Computed values

Ti3Mo2WGe2Si (Amm2) by hybrid DFT (HSE06) → aggregate compressional wave velocity VP 6.117 km/s, transverse wave speed cT in a polycrystalline solid 3.232 km/s, θD^el 433.7 K
Hf2AuB2 (Cmmm) by DFT (PBEsol) → aggregate compressional wave velocity VP 4.654 km/s, transverse wave speed cT in a polycrystalline solid 2.507 km/s, θD^el 350.4 K
Cu6 Se8 Sn1 W1 (F-43m) by PET-MAD-S 1.6 (machine-learned potential) → aggregate compressional wave velocity VP 3.611 km/s, transverse wave speed cT in a polycrystalline solid 1.841 km/s, θD^el 217.7 K
Ca1 F6 K2 Zn1 (Fm-3m) by PET-MAD-S 1.6 (machine-learned potential) → aggregate compressional wave velocity VP 5.643 km/s, transverse wave speed cT in a polycrystalline solid 2.987 km/s, θD^el 402.9 K
Ge1 Mn1 Rh1 Ru1 (F-43m) by MACE-MPA-0 (machine-learned potential) → aggregate compressional wave velocity VP 5.920 km/s, transverse wave speed cT in a polycrystalline solid 2.940 km/s, θD^el 408.8 K
Nb2 Ta3 W1 (Cmmm) by DFT (PBEsol) → aggregate compressional wave velocity VP 4.480 km/s, transverse wave speed cT in a polycrystalline solid 2.028 km/s, θD^el 263.7 K
Ag1 As1 Ca1 Sr1 (F-43m) by AM05 → aggregate compressional wave velocity VP 3.896 km/s, transverse wave speed cT in a polycrystalline solid 2.231 km/s, θD^el 251.1 K
Ag1 Cd3 Nb5 Ta1 (Amm2) by DFT (PBEsol) → aggregate compressional wave velocity VP 4.508 km/s, transverse wave speed cT in a polycrystalline solid 2.301 km/s, θD^el 291.5 K
Mg2 Se1 Si1 Te3 (Cm) by DFT (PBEsol) → aggregate compressional wave velocity VP 2.977 km/s, transverse wave speed cT in a polycrystalline solid 1.497 km/s, θD^el 158.0 K
Bi1 Cs1 Na2 (Fm-3m) by AM05 → aggregate compressional wave velocity VP 2.347 km/s, transverse wave speed cT in a polycrystalline solid 1.300 km/s, θD^el 132.5 K
ordered Ta0.5Nb0.5Pt (C2/m) by hybrid DFT (HSE06) → aggregate compressional wave velocity VP 4.875 km/s, transverse wave speed cT in a polycrystalline solid 2.542 km/s, θD^el 335.6 K
As1 Ba2 O6 Sc1 (Fm-3m) by DFT (PBEsol) → aggregate compressional wave velocity VP 6.808 km/s, transverse wave speed cT in a polycrystalline solid 4.021 km/s, θD^el 569.3 K
B1 strontium selenide by DFT (PBEsol) → aggregate compressional wave velocity VP 4.264 km/s, transverse wave speed cT in a polycrystalline solid 2.508 km/s, θD^el 267.2 K
Cu1 In1 Mn2 S4 (I-42m) by DFT (PBEsol) → aggregate compressional wave velocity VP 4.692 km/s, transverse wave speed cT in a polycrystalline solid 2.190 km/s, θD^el 270.5 K
Mg1 Pt4 Y1 (F-43m) by PET-OMat-S (machine-learned potential) → aggregate compressional wave velocity VP 4.269 km/s, transverse wave speed cT in a polycrystalline solid 2.220 km/s, θD^el 281.3 K
Ba2Sr2ZnCd (Amm2) by DFT (PBEsol) → aggregate compressional wave velocity VP 2.746 km/s, transverse wave speed cT in a polycrystalline solid 1.632 km/s, θD^el 158.1 K
ZnHfF6 (Fm-3m) by PET-MAD-S 1.6 (machine-learned potential) → aggregate compressional wave velocity VP 5.314 km/s, transverse wave speed cT in a polycrystalline solid 2.649 km/s, θD^el 349.9 K
Co3Zn (P4/mmm) by DFT (PBEsol) → aggregate compressional wave velocity VP 5.810 km/s, transverse wave speed cT in a polycrystalline solid 3.053 km/s, θD^el 457.5 K
Ba2TiPtO6 (Fm-3m) by PET-OMAD-S (machine-learned potential) → aggregate compressional wave velocity VP 6.072 km/s, transverse wave speed cT in a polycrystalline solid 3.369 km/s, θD^el 479.1 K
As2 Ba4 Bi2 In1 Tl3 (Cm) by DFT (r2SCAN) → aggregate compressional wave velocity VP 2.755 km/s, transverse wave speed cT in a polycrystalline solid 1.543 km/s, θD^el 153.1 K
ordered Zr0.5Ti0.5Zn5 (C2/m) by DFT (PBEsol) → aggregate compressional wave velocity VP 4.873 km/s, transverse wave speed cT in a polycrystalline solid 2.688 km/s, θD^el 363.4 K
Nb3 Pt1 Ta1 (Cm) by DFT (PBEsol) → aggregate compressional wave velocity VP 4.943 km/s, transverse wave speed cT in a polycrystalline solid 2.438 km/s, θD^el 317.8 K
Br6 Cs2 Fr1 K3 (C2/m) by DFT (PBEsol) → aggregate compressional wave velocity VP 2.462 km/s, transverse wave speed cT in a polycrystalline solid 1.335 km/s, θD^el 128.7 K
La4O (Pm-3m) by PET-OMAD-S (machine-learned potential) → aggregate compressional wave velocity VP 3.680 km/s, transverse wave speed cT in a polycrystalline solid 1.730 km/s, θD^el 192.4 K